Simulation summary

- Hf5FeRh4 (P4/mmm): DFT (r2SCAN) shear modulus μ 46.4 GPa, Young's modulus of elasticity 128 GPa, Poisson's ratio 0.38, mass density 13.3 g/cm^3, bulk modulus under hydrostatic loading 176 GPa, universal elastic anisotropy index 1.0